Calculated properties

[r²SCAN] S impurity at the (20-21) symmetric tilt boundary with [1-210] tilt axis in hexagonal close-packed Ru, most energetically favourable site, 1 impurity atom per 0.72 nm²: distance between the sulfur solute and its closest ruthenium neighbor = 2.41 angstrom, Bader charge of the S solute = -0.63 e, S solute Voronoi volume = 13.5 Å^3